Simulation summary

1. tetragonal AlGaIr2Co2Hf2 (P-4m2, #115): r2SCAN field gradient Vzz (Co) 0.24 ×10²¹ V/m², field gradient Vzz (Ir) 1.50 ×10²¹ V/m², field gradient's asymmetry (Ir) 0.08
2. monoclinic Ru2AuO3F6 (Cm, #8): r2SCAN field gradient Vzz (Au) -6.55 ×10²¹ V/m², field gradient's asymmetry (Au) 0.31, quadrupole coupling size (Au) 86.7 MHz, highest NQR line (Au) 44.0 MHz
3. BiZrIrO6 (P-31c): r2SCAN field gradient Vzz (Ir) 9.71 ×10²¹ V/m², field gradient's asymmetry (Ir) 0.00, quadrupole coupling size (Ir) 192 MHz, highest NQR line (Ir) 95.8 MHz
4. rhombohedral PtRh6Ba3B2 (R-3m, #166): r2SCAN field gradient Vzz (Pt) -42.5 ×10²¹ V/m², field gradient's asymmetry (Pt) 0.00
5. trigonal ZnPt2Ba6 (P-31m, #162): r2SCAN field gradient Vzz (Zn) 0.27 ×10²¹ V/m², field gradient's asymmetry (Zn) 0.00, quadrupole coupling size (Zn) 0.800 MHz, highest NQR line (Zn) 0.240 MHz
6. AuSn6Se3S2 (C2/m): r2SCAN+rVV10 field gradient Vzz (Au) 3.30 ×10²¹ V/m², field gradient's asymmetry (Au) 0.14, quadrupole coupling size (Au) 43.6 MHz, highest NQR line (Au) 21.9 MHz
7. La2Pt4Al5 (Fmmm): r2SCAN field gradient Vzz (Pt) -11.7 ×10²¹ V/m², field gradient's asymmetry (Pt) 0.73
8. NbIrGa (P-6m2): r2SCAN field gradient Vzz (Ir) 11.8 ×10²¹ V/m², field gradient's asymmetry (Ir) 0.00
9. Sr3PtGe3 (C2/m): r2SCAN field gradient Vzz (Pt) 15.2 ×10²¹ V/m², field gradient's asymmetry (Pt) 0.07
10. Y2RhPt (Pmc21): r2SCAN field gradient Vzz (Pt) 16.7 ×10²¹ V/m², field gradient's asymmetry (Pt) 0.30
11. monoclinic Pd2IrCoLa8 (P2/m, #10): r2SCAN field gradient Vzz (Ir) -22.4 ×10²¹ V/m², field gradient's asymmetry (Ir) 0.90
12. rhombohedral IrNiCa2 (R3m, #160): r2SCAN+rVV10 field gradient Vzz (Ir) 8.98 ×10²¹ V/m², field gradient's asymmetry (Ir) 0.00
13. orthorhombic PtY3Si3 (Imm2, #44): r2SCAN field gradient Vzz (Pt) 26.0 ×10²¹ V/m², field gradient's asymmetry (Pt) 0.49
14. orthorhombic CaSr2N (Immm, #71): r2SCAN+rVV10 field gradient Vzz (Ca) -9.19 ×10²¹ V/m², field gradient's asymmetry (Ca) 0.26
15. PdAg14Au (Amm2): r2SCAN field gradient Vzz (Au) -7.99 ×10²¹ V/m², field gradient's asymmetry (Au) 0.01, quadrupole coupling size (Au) 106 MHz, highest NQR line (Au) 52.8 MHz
16. ScNiRhAu (Pmmm): r2SCAN field gradient Vzz (Au) 12.3 ×10²¹ V/m², field gradient's asymmetry (Au) 0.68